Simulation summary

1. gas-phase protolysis Co(acac)2 + HN(CH3)2 → Co(N(CH3)2)(acac) + Hacac, Hacac: acetylacetone (enol), acac: acetylacetonate: ωB97X-D3(BJ) Co–O interatomic distance for the bond that reacts in the first reactant 1.95 Å, MBO(Co–O) for the reacting bond in the first reactant 0.97, Co partial charge in the first reactant (Hirshfeld scheme) 0.43 e, length of the reacting H–N bond in the second reactant 1.01 Å, BO_Mayer(H–N) of the reacting bond in reactant 2 0.98